DFT results

Calculations on WTaSTe3 [P3m1] (at 2 GPa) with rev-vdW-DF2 yield a relative change in volume ΔV/V_0 of -4.367 %. Calculations on K3Cl2I [P-6m2] (at 6 GPa) with DFT (LDA) yield a relative change in volume ΔV/V_0 of -17.16 %. Calculations on Pb3Sn2O7 [I4/mmm] (at 5 GPa) with DFT (PBEsol) yield a relative change in volume ΔV/V_0 of -3.249 %. Calculations on GaB2N2As [P3m1] (at 10 GPa) with DFT (PBEsol) yield a relative change in volume ΔV/V_0 of -4.727 %. With DFT (PBEsol), we obtain for BaSc2SnO6 [R32] (at 16 GPa) a relative change in volume ΔV/V_0 of -9.754 %. Calculations on La2ScRuO6 [P4/mmm] (at 3 GPa) with DFT (PBEsol) yield a relative change in volume ΔV/V_0 of -1.515 %. Calculations on AuPdSn2 [P-31m] (at 2 GPa) with DFT (PBEsol) yield a relative change in volume ΔV/V_0 of -1.755 %. Calculations on RuCoNi2Si8 [R3m] (at 8 GPa) with DFT (PBEsol) yield a relative change in volume ΔV/V_0 of -4.058 %. Calculations on tetragonal CsPb2Cl5 [I4/mcm] (at 2 GPa) with DFT (PBEsol) yield a relative change in volume ΔV/V_0 of -9.129 %. Calculations on AlTaO4 [P-4m2] (at 12 GPa) with DFT (PBE) yield a relative change in volume ΔV/V_0 of -5.645 %. With DFT (PBEsol), we obtain for ZrGeO4 [I-4m2] (at 4 GPa) a relative change in volume ΔV/V_0 of -2.100 %. With r2SCAN+rVV10, we obtain for B2NP [P-6m2] (at 1.5 GPa) a relative change in volume ΔV/V_0 of -4.580 %.